{"compound": "ordered Ge0.5Si0.5ZrO4", "space_group": "Cmmm", "system": "Cmm2 order with 80% unlike pairs", "method": "AM05", "remark": "doubtful: it includes the strain energy of another functional's geometry", "E_rel (reference: Cmm2 ordering, 60% unlike pairs) [meV/atom]": 9.280}